{"formula": "ZnF2* on Ru(0001)", "xc": "rev-vdW-DF2", "d_min(Zn–Ru), adsorbate Zn to surface Ru [Å]": 2.48, "d_min(F–Ru), adsorbate F to surface Ru [Å]": 2.13, "Zn–F bond distance in the adsorbate [Å]": 2.00}